Simulation summary

The band of the bend of OH bonded to Al, Ga and In (the lower in wavenumber of 2 such; one mode per cell) at the reacting site after the step O-H* + O-AlMe2* → (O)2AlMe* + CH4 (earlier: AlMe3 monomer binds at O-H and loses Me as CH4) on a-InGaZnO₄ (6.9 OH/nm²) (1.2 nm² surface cell) was studied in GGA-PBEsol (remark: such values missed their lab check in r2SCAN+rVV10; one small patch, and a learned potential made the glass; another conformer than in r2SCAN+rVV10; the product may have lower forms), where its harmonic vibrational wavenumber ν̃ equals 933 1/cm.